DFT results

Q: What does LDA on r²SCAN+rVV10 geometries give for a freestanding (001)-oriented ZrO2 thin film 3 cation layers thick, cut from the ferroelectric orthorhombic Pca2_1 phase (bulk P ∥ c, clean slab) (remark: not checked against measurements)?
A: The energy of the parent bulk crystal relative to the bulk monoclinic (P21/c) phase is 40.1 meV per cation.